DFT results

At the PBE0-D3(BJ)/SMD//B3LYP-D4 level, the cleavage of the Y–O bond by aqueous HF2⁻ in the YCl2(H2O)-OY(OH)2(H2O) cluster model of Y2O3 (3 further explicit waters, etchant at 1 mol/L, a path on which the metal first binds the new group) (remark: this method missed its lab check; the change with temperature is unreliable; the metal has fewer neighbors than in many solids, so may react far more easily than its film; the metal may hold too few waters; ωB97M-V's barriers on metals are below measured ones; forms with a further bridge, which can be much lower, were left out) shows a common logarithm of the transition-state theory (TST) rate per bond per second in 1 molar etchant at 80 °C of 6.6.
According to r²SCAN-D4/SMD//B3LYP-D4, the aqueous cleavage of the Si-O bond of Si(CH3)3-OSi(OH)3 (a cluster model of a silylated oxide or low-k film) by water (helped by H2SO4) (3 further explicit waters, etchant at 1 mol/L, its parts already together, direct path with no adduct) (remark: this method missed its lab check; the change with temperature is unreliable) has a log10 of the pseudo-first-order Eyring rate constant per bond in s⁻¹ at 80 °C and 1 mol/L preassociated etchant of -2.0 and a log10 of the pseudo-first-order Eyring rate constant per bond in s⁻¹ at 160 °C and 1 mol/L preassociated etchant of -1.0.
At the PBE0-D3(BJ)/SMD//B3LYP-D4 level, acid-promoted hydrolysis of the Si–C linkage in Si(OH)F2–CH2SiH3 (model compound for SiC or SiCO) with aqueous H3O⁺ (3 further explicit waters, etchant at 1 mol/L, associative path) (remark: this method missed its lab check; the change with temperature is unreliable; probably too high, as the hydronium must stay beside the bond) shows a common logarithm of the transition-state theory (TST) rate per bond per second in 1 molar etchant at 80 °C of -16.2 and a common logarithm of the transition-state theory (TST) rate per bond per second in 1 molar etchant at 160 °C of -12.9.
According to ωB97M-V/C-PCM//B3LYP-D4, the cleavage of the Al–N bond by NH3 in water for the Al(OH)2(H2O)-NHAl(OH)2(H2O) cluster model of AlN (3 further explicit waters, etchant at 1 mol/L, a path on which the metal first binds the new group) (remark: this method missed its lab check; the change with temperature is unreliable; the metal has fewer neighbors than in many solids, so may react far more easily than its film; the metal may hold too few waters; ωB97M-V's barriers on metals are below measured ones; forms with a further bridge, which can be much lower, were left out) has a common logarithm of the transition-state theory (TST) rate per bond per second in 1 molar etchant at 80 °C of 3.1.